Computed values

According to r2SCAN on HSE06 geometries, the S(N)-Ge(Al) complex in AlN (aluminium nitride) (charge -1, spin 1/2, about Cs symmetry, nucleus: S with 3 Al at 2.18 to 2.20 Å and 1 Ge at 2.52 Å, part of the defect, 2.52 Å from the atom with the most spin) (remark: the sign means little, as η is near 1) has a ³³S nuclear quadrupole coupling constant of 0.91 MHz.
At the HSE level, S on O's site next to a vacancy of O in monoclinic HfO2 [P21/c] (charge +1, spin 1/2, on the O site with 3 Hf at a mean 2.08 Å and the O site with 3 Hf at a mean 2.08 Å, about C1 symmetry, nucleus: S with 4 Hf at 2.37 to 2.94 Å, part of the defect, 3.82 Å from the atom with the most spin) shows a ³³S nuclear quadrupole coupling constant of 8.42 MHz, a η_EFG of 0.64, a Voronoi atomic spin population ρ of 0.080 electrons, a local s-channel spin population (PAW-sphere projection) of 0.007 electrons, a local p-channel spin population (PAW-sphere projection) of 0.016 electrons and an atomic d spin population ρd (PAW sphere) of 0.008 electrons.
According to DD-PBE0 on HSE06 geometries, the V(Ga)-S(N) complex in GaN (gallium mononitride) (charge -1, spin 1/2, about C1 symmetry, nucleus: S with 3 Ga at 2.24 to 2.27 Å, part of the defect, 3.08 Å from the atom with the most spin) has a ³³S nuclear quadrupole coupling constant of 6.28 MHz and a Voronoi atomic spin population ρ of 0.025 electrons.
At the r2SCAN on HSE06 geometries level, the S(P)-O(P) complex in GaP (gallium monophosphide) (charge +1, spin 1/2, about Cs symmetry, nucleus: S with 4 Ga at 2.42 to 2.46 Å, part of the defect, 2.46 Å from the atom with the most spin) (remark: this charge is never the stable one) shows a ³³S nuclear quadrupole coupling constant of 2.01 MHz and a Voronoi atomic spin population ρ of 0.059 electrons.